Calculations on Sn4P5N3 (R3) with HSE06 (remark: doubtful: it includes the strain energy of another functional's geometry) yield a mixing energy relative to SnN2 and SnP2 in the Pa-3 structure of 91.38 meV atom⁻¹.